Computed values

Bi2Sb4SeTe8 (space group Cm) was studied in rev-vdW-DF2, where its ΔHf equals -0.17 eV/atom.